Simulation summary

According to DFT-PBE, a (100)-oriented slab of LiAl₃ (about 10 Å thick, with magnesium in place of the outermost aluminum) has a N(E) within ~0.2 eV of EF of 0.417 states/eV per atom.
At the PBE+D3(BJ) level, a sheet of gamma-InSe (R3m) (3 layers) shows a mean nearest-neighbor separation of 2.661 angstrom, a height difference Δz between the highest and lowest atoms of 21.98 angstrom and a mean layer spacing of 8.304 angstrom.
According to DFT-PBEsol, Ta2TiVB4 (P2/m) has a volume per atom of 11.1 Å³/atom.
At the MACE-MPA-0 (machine-learned potential) level, HfZr₂N₃ (Pmmn) shows a B0 of 260 GPa.